{"compound": "RuHfP", "space_group": "P-62m, hexagonal", "method": "r²SCAN", "free-carrier plasma energy without interband screening [eV]": 3.02, "minimum unscreened plasma energy over polarizations [eV]": 2.05, "lowest bulk plasmon energy [eV]": 21.82, "solar-weighted absorptance of an optically thick sample [%]": 48, "T_vis of a 10 nm film [%]": 20, "hyperbolic bandwidth [eV]": 0.00}
{"compound": "In3Pd2NiY3", "space_group": "P-62m, hexagonal", "method": "r²SCAN", "free-carrier plasma energy without interband screening [eV]": 3.76, "minimum unscreened plasma energy over polarizations [eV]": 3.03, "lowest bulk plasmon energy [eV]": 13.08, "solar-weighted absorptance of an optically thick sample [%]": 44, "T_vis of a 10 nm film [%]": 24, "hyperbolic bandwidth [eV]": 0.00}
{"compound": "CoMoTa", "space_group": "Ima2, orthorhombic", "method": "r²SCAN", "free-carrier plasma energy without interband screening [eV]": 3.29, "lowest bulk plasmon energy [eV]": 21.34, "solar-weighted absorptance of an optically thick sample [%]": 37, "T_vis of a 10 nm film [%]": 13, "hyperbolic bandwidth [eV]": 0.00, "interband ε2 averaged over 800–2500 nm": 52}
{"compound": "Y8Si3PTe4", "space_group": "R-3m", "method": "r²SCAN+rVV10", "free-carrier plasma energy without interband screening [eV]": 2.70, "minimum unscreened plasma energy over polarizations [eV]": 2.42, "lowest bulk plasmon energy [eV]": 0.69, "transparency window width above the plasmon energy [eV]": 0.00, "solar-weighted absorptance of an optically thick sample [%]": 63, "T_vis of a 10 nm film [%]": 42}